DFT results

F segregated to the Σ3(110) twist grain boundary of bcc Mo, one solute atom per 0.84 nm²
functional: RPBE
remark: the same calculation in r2SCAN missed its lab check
segregation energy from a substitutional site in bulk Mo (negative if bound) (most stable site): -0.53 eV